First-principles data

Compound  Symmetry  Case  Method  Mean density of states in a window of roughly ±0.2 eV centred on EF [states/eV per atom]  Spin polarization P close to the Fermi level [%]  Highest spin magnetic moment among all atomic sites [μB]
tetragonal Mo₂FeB₂  P4/mbm, no. 127  +2.4% biaxial strain in the (110) plane, other dimensions held  mBEEF  0.473  12.09  2.192